DFT results

Nb₂Pd₉Ga intermetallic (P4/mmm) was studied in r2SCAN, where its average QTAIM atomic volume of Nb equals 12.7 Å³, its average QTAIM atomic volume of Pd equals 15.9 Å³ and its average QTAIM atomic volume of Ga equals 12.7 Å³.
Within r2SCAN+rVV10, C24H20N6O2 (P-1) is found to have an average QTAIM atomic volume of C of 9.6 Å³, an average QTAIM atomic volume of H of 5.3 Å³, an average QTAIM atomic volume of O of 16.5 Å³ and an average QTAIM atomic volume of N of 15.7 Å³.